Computed values

Q: What does r2SCAN+U give for Ca3Cr2O7 (Cmc21)?
A: The electron mass (along a) is 15 m_e, the electron mass (along b) is 19 m_e and the electron mass (along c) is 19 m_e.